DFT results

Formula  Symmetry  Functional  Result
SrSc$_{4}$Cu$_{5}$  P4/mmm  DFT (r2SCAN)  resistivity times mean free path along worst axis 25.6 ×10⁻¹⁶ Ω m²
InGe$_{2}$TaO$_{8}$  I$\bar{4}$m2  r2SCAN shifted to the HSE06 gap  refractive index at 589 nm (across c) 1.98; refractive index at 589 nm (along c) 2.08